Computed values

* Li2PdSi [F-43m, #216], (110) face: r2SCAN meta-GGA specific surface energy 1.0 J/m²
* LaGeTaO6 [P312, #149]: r2SCAN meta-GGA E_form -2.9 eV atom⁻¹
* Bi2Ta3S6 [P63/mcm, #193]: r2SCAN meta-GGA crystal density 7.67 g/cc, decomposition energy ΔEd (compound minus competing phases) -38 meV atom⁻¹, crystal binding energy relative to isolated atoms 5.22 eV atom⁻¹, density of states at the Fermi level 0.30 per eV per atom
* SrCo2Al9 [P6/mmm, #191], (20-21) face, non-spin-polarized: r2SCAN meta-GGA specific surface energy 1.4 J/m²
* Co3GeSi5 [P-3m1, #164]: r2SCAN meta-GGA ratio of the second-largest to the largest principal plasma energy 1, solar absorptance αs (flat surface) 43 %, daylight transmittance at a film thickness of 10 nm 53 %, plasmonic FOM (−Re ε/Im ε) at 555 nm 0.00, R(555 nm) 28 %, reflectivity difference ΔR between polarisations at λ = 555 nm 0 points
* γ′-vanadium pentoxide, temperature: 300: Boltzmann equation in r2SCAN+rVV10 directionally averaged lattice thermal conductivity κL at 300 K from the r2SCAN phonon BTE 2.36 W m-1 K-1, worst-direction phonon thermal conductivity kph at 300 K (Boltzmann transport, r2SCAN) 1.64 W m-1 K-1, lattice thermal conductivity anisotropy ratio κ_max/κ_min at 300 K (BTE, r2SCAN) 2.16, mean relative phonon linewidth at 300 K (BTE, r2SCAN) 4.50 %, fractional contribution of intermode tunnelling to κph at T = 300 K from the phonon Boltzmann equation in r2SCAN 29.00 % [experimental value: V2O5 (Pmmn): thermal conductivity 4.4 W/(m K) (298 K)]
* K2NaPO4 [Pnma]: a symmetry test for piezoelectricity maximum energy harvesting figure of merit e31,f²/ε 0.0 GPa, hydrostatic piezoelectric strain constant 0.0 pC/N, maximum shear piezoelectric coefficient 0.0 pC/N, max. thickness-shear k² 0.0 %
* Ca5MnCl12 [C2/m, #12]: Boltzmann equation in r2SCAN+U+rVV10 r2SCAN+U BTE mode-averaged phonon linewidth normalized by frequency at 300 K 3.10 %